Computed values

Crystal & Symmetry & Case & Functional & Electron affinity [eV] \\
\hline
TiMnIrGe & F-43m, cubic & (111) surface plane, Ti-terminated, with Ir beneath, from the bulk band edges & HSE06 & 2.24 \\
CuZn$_2$AlS$_4$ & I-42m, tetragonal & (110) surface plane, Zn$_2$S$_2$-terminated, with CuAlS$_2$ beneath, from the bulk band edges & HSE06 & 3.34 \\